Computed values

Zr3NbAl2C2 (space group P3m1) by DFT-HSE06 => lowest zone-center optical phonon frequency (negative if imaginary) 75.62 1/cm
Co3Pd2Fe3 (space group P3m1) by r2SCAN+rVV10 => V/N 12 Å³ per atom
PbSnSTe (space group I-4m2) by SG4 => heat of formation -0.3 eV per atom
In4AlN2As3 (space group Cm) by DFT-r2SCAN => heat of formation -0.1 eV per atom
C2H6Zn (space group P21/c, No. 14) by DD-RSH-CAM => computed bandgap energy 7.2 eV
ReWS2Te2 (space group P-3m1, No. 164) by HSE06+D3(BJ) (remark: doubtful: it includes the strain energy of another functional's geometry) => heat of formation -0.3 eV per atom
Y2O3 (yttrium sesquioxide) (space group R-3c, No. 167) by DFT-r2SCAN => density 5.148 g cm⁻³, average nearest-neighbor distance 2.236 angstrom, unit-cell edge length a 5.784 angstrom, c-axis length 15.08 angstrom, shortest interatomic distance involving Y 2.236 angstrom; vs observed: Y2O3 (Ia-3): density = 5.01 g/cm³ (theoretical density)
beta-tungsten monoboride (space group Cmcm, No. 63), uniaxial [010] strain of +1.6%, laterally clamped by DFT (LDA) => N(E) within ~0.2 eV of E_F 0.424 states/eV per atom, ⟨v_F⟩ 6.358 10⁵ m/s
AgNaF2 (space group Pmma, No. 51) by DFT-HSE06 => computed bandgap energy 2.4 eV
SiO2 (space group P6322), -3% uniaxial strain along [1-100], other dimensions held by SCAN (remark: doubtful) => orientationally averaged effective hole mass (harmonic average) 1.938 m_0
Pd3Rh (space group Pmmm, No. 47) by DFT-PBEsol => V/N 14 Å³ per atom
Ga4N2PAs (space group Cm, No. 8), +1.12% [010]/[100] shear strain by DFT-r2SCAN => N(E) within ~0.2 eV of E_F 0.088 states/eV per atom, strain energy 0.358 meV/atom, τ_shear 0.615 GPa
RuTa7 (space group I4/mmm, No. 139) by vdW-DF-cx => N(E) within ~0.2 eV of E_F 0.845 states/eV per atom
Sc8AsP3Te4 (space group R-3m, No. 166) by DFT-r2SCAN => heat of formation -1.6 eV per atom
Al10MgO16 (space group R3m, No. 160), [1-100] axis strained uniaxially by +1.6% by GW (G₀W₀@r2SCAN) => computed minimum direct band gap 7.616 eV
Pd6AlTe (space group P4/mmm, No. 123), with the lattice vectors of ScPd6Te by DFT-r2SCAN => average nearest-neighbor distance 2.772 angstrom, average distance from the Al site to its 12 nearest neighbors 2.778 angstrom
GaTi3Mg2O8 (space group R-3m, No. 166), with the lattice vectors of Mg2Al3GaO8 by DFT-r2SCAN => average nearest-neighbor distance 1.896 angstrom, average distance from the Ti site to its 6 nearest neighbors 1.994 angstrom
GaOsO4 (space group P21/c, No. 14), (100)-plane biaxial strain: +1% by DFT-r2SCAN => V/N 11 Å³ per atom
SnMg2SiN4 (space group I-4, No. 82) by PBEsol+D3(BJ) (remark: doubtful: it includes the strain energy of another functional's geometry) => total-energy difference E − E(ordered I-42m) -23.99 meV/atom
MnZr2Si2 (space group C2/m, No. 12) by DFT-PBEsol (remark: without LO-TO splitting) => ω_max(Γ) 457 1/cm
Ni5Co (space group P2/m, No. 10), (100)-plane biaxial strain: +0.5% by SOGGA11 => V/N 12 Å³ per atom
zeta-Ta4C3 (space group R-3m) by SevenNet-l3i5 (machine-learned potential) => V/N 12 Å³ per atom
B2PSb (space group I-42d, No. 122) by DFT-HSE06 => computed minimum direct band gap 1.605 eV, modulus of rigidity (Hill average) 129.1 GPa, Young's modulus (Voigt–Reuss–Hill average) 296.4 GPa, C11 279.9 GPa, C12 67.54 GPa, C13 74.55 GPa
Mo2Al3Nb4 (space group P-3m1, No. 164) by DFT-PBEsol => V/N 16 Å³ per atom
NbNaCs2OF5 (space group I4mm, No. 107) by DFT-r2SCAN => V/N 17 Å³ per atom
Li2MgSiS4 (space group I-42m, No. 121) by DFT-HSE06 => photon energy at which the absorption coefficient reaches 10 μm⁻¹ 5.171 eV, reflectance at 589 nm 13.45 %, real part of the complex refractive index at 589 nm 2.158, k at 589 nm 0.000, real part of the complex refractive index at 193 nm 3.241, k at 193 nm 1.131
AgPt2Mg4 (space group R-3m, No. 166) by PET-OMat-S (machine-learned potential) (remark: without LO-TO splitting) => ω_max(Γ) 289 1/cm
InPd3 (space group Pm-3m, No. 221), [111] axis strained uniaxially by +1.6% by DFT-r2SCAN => unit-cell edge length a 4.015 angstrom, density 11.14 g cm⁻³, average nearest-neighbor distance 2.819 angstrom, shortest In–neighbor distance in the first coordination shell 2.819 angstrom, longest In bond length in the first coordination shell 2.858 angstrom, mean strain normal to the load axis -0.480 %
InGe2Te3 (space group Immm, No. 71), (001)-plane biaxial strain: +3% by r2SCAN+SOC => computed bandgap energy 0.0 eV
ordered MnSe0.2Te0.8 (space group I-4m2, No. 119), spin polarization neglected by DFT-r2SCAN (remark: doubtful: it relaxed to a cell whose proportions differ from the given one's by over 8%) => computed bandgap energy 0.0 eV
Hg2Cs2Te3 (space group C2/m, No. 12) by EV93 => orientationally averaged effective hole mass (harmonic average) 0.561 m_0
V2NbGe2Si4 (space group Fmm2, No. 42) by DFT-PBEsol (remark: without LO-TO splitting) => ω_max(Γ) 364 1/cm